VCo [Pm-3m]
functional: AM05+SOC
net magnetic moment μ: 0.92 Bohr magnetons per atom

In2SbTe [No. 123]
functional: DFT (PBEsol)
E_form: -0.16 eV/atom